First-principles data

BC8 elemental silicon, C substitutional, 1 in 64 by r2SCAN+SOC (remark: doubtful: it includes the strain energy of another functional's geometry) -> energy of substitution 1.52 eV
SrIr2As2 (I4/mmm), Si substituting for As, 1 in 10 by DFT-PBEsol -> energy of substitution -0.59 eV
NbIr3 (Pm-3m), Bi substituting for Ir, 1 in 24 by DFT (r2SCAN) -> energy of substitution 3.50 eV
fergusonite yttrium orthoniobate (C2/c), Sn substituting for Nb, 1 in 4 by MACE-MPA-0 (machine-learned potential) -> energy of substitution 5.26 eV